Formula  Symmetry  System  Method  Remark  Surface energy [J/m2]  lab value
Nb4C3  No. 160  (11-20) face, 7.8 Å thin film  MEAM (force field)  -  2.51  -
IrPdGe  P4/nmm  (100) surface, 9.7 Å film  PET-MAD-S 1.6 (machine-learned potential)  -  1.58  -
Al2GaCa3Sb  No. 44  (100) face, 6.5 Å thin film  r2SCAN+D3(BJ)-ATM  doubtful: it includes the strain energy of another functional's geometry  0.88  -
hexagonal MoP  -  (11-20) face, 8.1 Å thin film  PBE  -  2.42  -
rock-salt SrS  -  (110) face, 8.5 Å thin film  PBEsol  -  0.87  -
Al2CuAg  No. 160  (11-20) face, 5.8 Å thin film  vdW-DF  doubtful: it includes the strain energy of another functional's geometry  0.92  -
ordered PbS0.5Se0.5  No. 10  (110) face, 11.0 Å thin film  r²SCAN  -  0.41  -
rhombohedral AlLaO3  -  (11-20) face, 10.7 Å thin film  PBE+D3  doubtful: it includes the strain energy of another functional's geometry  1.67  -
rock-salt AgCl  Fm-3m  (110) surface, 3.9 Å film  PET-OMAD-S+D3(BJ) (machine-learned potential)  -  0.57  -
hexagonal Laves phase Fe2Ti  -  (10-10) face, 4.0 Å thin film  LDA  -  3.28  -
LiFeP  P4/nmm  (100) surface, 3.7 Å film  PBEsol  doubtful  1.81  -
orthorhombic InAgS2  -  (100) face, 10.5 Å thin film  PW91  doubtful: it includes the strain energy of another functional's geometry  0.34  -
Mo  -  (110) face, 6.6 Å thin film  PBE  doubtful: it includes the strain energy of another functional's geometry  3.03  Mo (Im-3m): mean surface energy = 1.96 J/m² (at melting point)
MgAg  R-3m  (11-20) surface, 6.0 Å film  LDA  -  0.98  -
wurtzite CuCl  P63mc  (10-10) surface, 12.9 Å film  PET-OMAD-S (machine-learned potential)  -  -0.10  -
Al2CuRu  No. 123  (110) face, 6.4 Å thin film  BLYP  doubtful: it includes the strain energy of another functional's geometry  1.10  -
AgIn  C2/m  (100) surface, 7.2 Å film  PBEsol  -  0.64  -
MnSb  No. 194  (10-10) face, 3.4 Å thin film  MACE-MPA-0 (machine-learned potential)  -  0.65  -
NbTaAsP  No. 44  (100) face, 8.4 Å thin film  PET-MAD-S 1.6 (machine-learned potential)  -  2.51  -
InGaNAs  R3m  (11-20) surface, 5.6 Å film  PBE+D3(BJ)  doubtful: it includes the strain energy of another functional's geometry  0.40  -
Ag3Pd  No. 187  (11-20) face, 5.6 Å thin film  EAM (force field)  -  1.20  -
GaAs  -  (110) face, 6.1 Å thin film  PET-MAD-S 1.6 (machine-learned potential)  -  0.72  surface energy = 0.86 J/m² (zinc-blende, (110) face)
beta-Si3N4  No. 176  (0001) face, 7.3 Å thin film  WC  doubtful: it includes the strain energy of another functional's geometry  3.00  Si3N4 (phase not stated): mean surface energy = 1.8 J/m² (powder, clean, not oxidised)
IrTiSi2  No. 26  (110) face, 8.9 Å thin film  r²SCAN  doubtful: it includes the strain energy of another functional's geometry  0.97  -